Computed values

According to optPBE-vdW, InSc in P4/mmm, No. 123 has a mean atomic volume of 22.7 Å^3/atom. According to DFT-LDA, TaCoRh in C2/m, No. 12 has a D(E) averaged from about 0.2 eV below to about 0.2 eV above EF of 0.736 states/eV per atom. According to HSE06 hybrid DFT, Bi2TaNbO8 in P2, No. 3 has a ΔHf of -2.17 eV/atom. At the DFT-LDA level, Mg3CdO4 in Pmmm, No. 47 shows a mean atomic volume of 10.2 Å^3/atom.